Calculated properties

With HSE06, we obtain for Fe2Ga2S5 (P-3m1, no. 164) (remark: not the ground state; doubtful: it includes the strain energy of another functional's geometry) a formation energy from the elements of -0.77 eV per atom.